tetragonal HfCrFe$_2$ (P4/mmm) by PW91 (remark: without LO-TO splitting) => maximum zone-center phonon frequency (no LO-TO splitting) 294 cm-1